Computed values

We ran HISS on self-trapped holes (a peroxide at charge +2) in amorphous InGaZnO4 (cooled at 3 K/ps) (on atoms within a few Å of an O site at the top of the valence band, originally bonded to Ga at 1.82 Å, Zn at 1.89 Å, Zn at 1.90 Å) (remark: a learned potential made the glass; not checked against measurements, and a related check on crystals missed; one site in one model) and found that its transition level below conduction band (+2/0) is 2.11 eV and its transition level above valence band (+2/0) is 1.55 eV.